According to r2SCAN, In3Al2P5 (I-4m2) has a lattice parameter a of 4.047 Å, a c-axis length of 28.67 Å, a mass density of 3.913 g/cm3 and a mean NN distance of 2.464 Å.

At the r2SCAN+D3(BJ) level, Nb3Te2 (I4/mmm) ((001)-plane biaxial strain: +2%) shows a lattice parameter a of 3.562 Å, a c-axis length of 18.05 Å, a mass density of 7.741 g/cm3, a mean NN distance of 2.905 Å, a shortest Te–neighbor distance in the first coordination shell of 2.897 Å and a distance from tellurium to the furthest atom in its first coordination sphere of 2.943 Å.

According to r2SCAN, Sc3In2N5 (R-3m) has a lattice parameter a of 3.243 Å, a c-axis length of 39.12 Å, a mass density of 6.077 g/cm3 and a mean NN distance of 2.265 Å.

At the r2SCAN level, SrZnOTe (P6_3mc) shows a lattice parameter a of 4.184 Å, a c-axis length of 12.37 Å, a mass density of 5.250 g/cm3 and a mean NN distance of 2.230 Å.